* reaction Ti(C6H6)2(g) + 1/2 [AlCl3]2(g) + 3/2 H2(g) → TiAl(s) + 2 C6H6(g) + 3 HCl(g): CCSD(T) with measured sublimation enthalpies and rev-vdW-DF2's formation energy of the solid Δ<sub>r</sub>H(298 K) 3.18 eV